Calculated properties

At the PBEsol level, Al diffusion along the Σ7(321)[-111] STGB in fcc Cu (remark: the same calculation in r2SCAN missed its lab check) shows an Al–V pair migration energy along [-111] (Cu sites) of 0.85 eV, an Al–V pair migration energy along [1-45] (Cu sites) of 0.85 eV, a diffusion barrier of the Al interstitial or interstitialcy along [-111] of 1.01 eV and a diffusion barrier of the Al interstitial or interstitialcy along [1-45] of 1.01 eV.